First-principles data

crystal; space group; theory; result
barium palladium silicide BaPdSi4; C2/m; r2SCAN meta-GGA; "Vzz(Ba) 5.19 ×10²¹ V/m²; electric field gradient asymmetry η at the barium nucleus 0.63; magnitude of e²qQ/h at the Ba site 29.6 MHz; highest-frequency Ba NQR line 15.8 MHz; Vzz(Pd) 2.79 ×10²¹ V/m²; electric field gradient asymmetry η at the palladium nucleus 0.75"
YIr2In7 intermetallic; I4/mmm; r2SCAN meta-GGA; average volume per atom 23 Å³/atom
BiGaAl2S6; C2/c; r2SCAN+rVV10; incompressibility 20 GPa
NiCu intermetallic; Pmmn; r2SCAN meta-GGA; "CIELAB lightness L* 84; CIE 1976 a* coordinate 1; b* coordinate in CIELAB colour space 3; C* (CIELAB color) 3"
HfTiO4; P21212; r2SCAN meta-GGA; "Vzz(Hf) 10.3 ×10²¹ V/m²; electric field gradient asymmetry η at the hafnium nucleus 0.93; magnitude of e²qQ/h at the Hf site 840 MHz; highest-frequency Hf NQR line 163 MHz; Vzz(Ti) -4.21 ×10²¹ V/m²; electric field gradient asymmetry η at the titanium nucleus 0.05"
Ag4Zn4Ga intermetallic; I4/mmm; r2SCAN meta-GGA; "average QTAIM atomic volume of Ag 17.5 Å³; average QTAIM atomic volume of Zn 14.0 Å³; average QTAIM atomic volume of Ga 15.1 Å³"
Cs2Cr(SO4)2·6H2O; P21/c; r2SCAN+U; "dNN(H–O) 0.98 angstrom; dNN(S–O) 1.47 angstrom; dNN(Cr–O) 2.05 angstrom; dNN(Cs–O) 3.12 angstrom"
C12H12N4O2S; P-1; r2SCAN+rVV10; "Vzz(S) 19.1 ×10²¹ V/m²; electric field gradient asymmetry η at the sulfur nucleus 0.80; magnitude of e²qQ/h at the S site 32.1 MHz; highest-frequency S NQR line 17.7 MHz"